Computed values

Sr2MgH6 (space group P-3m1, no. 164), uniaxial strain ε = -1% along [11-20] by mBEEF (remark: doubtful) => harmonic mean of the directional hole effective masses 0.902 m₀
Sr2HfSe4 (space group P2_1/m, no. 11) by PBEsol => harmonic mean of the directional hole effective masses 1.123 m₀
BAlN2 (space group Pca2_1, no. 29), -3% (001) biaxial strain by PBEsol => harmonic mean of the directional hole effective masses 0.730 m₀, energy relative to the unstrained structure 29.23 meV atom⁻¹, mean in-plane stress σ∥ (positive = tensile) -20.70 GPa
CsKCdPb (space group Ama2, no. 40) by PBEsol (remark: doubtful: the gap is so narrow that the bands may be inverted) => harmonic mean of the directional hole effective masses 1.046 m₀
ordered HfSn0.5Si0.5O4 (space group P2/m, no. 10) by MS1 => harmonic mean of the directional hole effective masses 1.910 m₀
Nb9AsO25 (space group P4/n, no. 85), uniaxial strain ε = +1.5% along [110] by r2SCAN => harmonic mean of the directional hole effective masses 3.335 m₀, energy relative to the unstrained structure 2.011 meV atom⁻¹, σ (uniaxial, tension positive) 3.138 GPa
Ba4Ta2O9 (space group P63/m) by optPBE-vdW (remark: doubtful) => harmonic mean of the directional hole effective masses 3.256 m₀
Cd3HgS4 (space group Pmm2) by PBEsol => harmonic mean of the directional hole effective masses 0.196 m₀
CdF2 (space group Pnma), on the lattice of CaF2 by PBEsol (remark: doubtful) => harmonic mean of the directional hole effective masses 5.080 m₀
Hg2Mg5S4Se3 (space group R3m) by r2SCAN => harmonic mean of the directional hole effective masses 0.350 m₀
WMo2S2Se4 (space group Cm, no. 8) by MS-B86bl => harmonic mean of the directional hole effective masses 0.931 m₀
BaSrCa2P2O (space group I4mm) by mBJ => harmonic mean of the directional hole effective masses 0.468 m₀
C10H10Ru (space group Pnma, no. 62), +1.5% [100]/[001] shear strain by rVV10 => harmonic mean of the directional hole effective masses 4.319 m₀, energy relative to the unstrained structure 0.064 meV atom⁻¹, shearing stress 0.160 GPa
Mg8TiSi3O16 (space group Pm, no. 6) by mTASK => harmonic mean of the directional hole effective masses 2.248 m₀
AgIn3P2Te2 (space group P-4m2) by r2SCAN (remark: doubtful) => harmonic mean of the directional hole effective masses 0.120 m₀
Ag2CdSiS4 (space group I-42m, no. 121) by PBEsol => harmonic mean of the directional hole effective masses 0.876 m₀, Hill-averaged shear modulus GH 18.18 GPa, isotropic Young's modulus in the Voigt–Reuss–Hill (VRH) scheme 50.14 GPa, single-crystal elastic constant C11 85.06 GPa, single-crystal elastic constant C12 62.09 GPa
Fr2HfH6 (space group P-3m1, no. 164) by SG4 => harmonic mean of the directional hole effective masses 0.656 m₀
C18H12F4 (space group P-1, no. 2), uniaxial strain ε = -1% along [010] by r2SCAN+D3(BJ) (remark: doubtful) => harmonic mean of the directional hole effective masses 0.627 m₀
Sr2AlNbO6 (space group Fm-3m), -3% biaxial strain in the (001) plane by PBEsol (remark: doubtful) => harmonic mean of the directional hole effective masses 1.138 m₀
C2ClNO (space group P-1, no. 2) by HSE06+D3 (remark: doubtful) => harmonic mean of the directional hole effective masses 5.208 m₀
AlGa2N3 (space group Cmc2_1, no. 36), uniaxial strain ε = -1.5% along [001] by GLLB-SC => harmonic mean of the directional hole effective masses 0.608 m₀
C4H12Cl2CoN20 (space group P4nc, no. 104), at 16 GPa by r2SCAN+rVV10 (remark: doubtful) => harmonic mean of the directional hole effective masses 0.984 m₀
RuO4 (space group C2/c), +2% biaxial strain in the (001) plane by BEEF-vdW (remark: doubtful) => harmonic mean of the directional hole effective masses 4.742 m₀
Sn2H2Cl4 (space group P2_1/c, no. 14) by TASK (remark: doubtful) => harmonic mean of the directional hole effective masses 2.767 m₀